Simulation summary

Formula, Case, Theory, Remark, d_max(He) below the top atom of the target (negative above it) [angstrom], Projectile–W distance of closest approach [angstrom], Highest recoil energy among the slab's tungsten atoms [eV]
clean W(100), "one impact of a neutral 15 eV He atom, incident along the normal, on a line that passes 1.21 Å from W at the top and 1.58 Å from W at the top, slab at 0 K", r2SCAN molecular dynamics, "one trajectory, not a mean", 0.87, 1.24, 1.18